Simulation summary

- ScHf2Ru3 (P-3m1): r²SCAN DOS(E<sub>F</sub>) 0.27 per eV per atom
- Sn<sub>4</sub>Pt<sub>2</sub>La<sub>3</sub> (No. 12): r²SCAN formation enthalpy -0.97 eV/atom
- Sn<sub>4</sub>Au<sub>3</sub>Ba<sub>2</sub>Sb (No. 115): r²SCAN volume-normalized absorption cross section of a small nanosphere in water (400–700 nm) 16 μm²/μm³, volume-normalized absorption cross section of a small nanosphere in water (700–1350 nm) 4.9 μm²/μm³
- C<sub>8</sub>H<sub>5</sub>NO<sub>6</sub> (No. 15): r2SCAN+rVV10 pressure coefficient of the band gap dE_g/dP -33.7 meV/GPa, calculated slope of E<sub>g</sub> versus the natural logarithm of volume 0.50 eV, calculated direct band gap deformation potential ∂E<sub>g</sub>,dir/∂ln V 1.36 eV, incompressibility K 14.9 GPa
- Ba2Ti2O5 (Pmmm): r2SCAN+U DOS(E<sub>F</sub>) 0.14 per eV per atom
- AuRb<sub>3</sub>HCl (No. 11): r2SCAN+rVV10 shifted to the HSE06 gap refractive index extrapolated to infinite wavelength 1.79, high-frequency dielectric constant 3.20, refractive index at a wavelength of 589 nm 1.87, long-wavelength Δn 0.037, optical birefringence at 589 nm 0.058, reciprocal dispersive power 12
- Ca2Ti2O5Se2 (C2/m): r²SCAN formation enthalpy -2.80 eV/atom
- La2Si3 (Cmcm): r²SCAN average La Bader charge 1.30 e, average Si Bader charge -0.87 e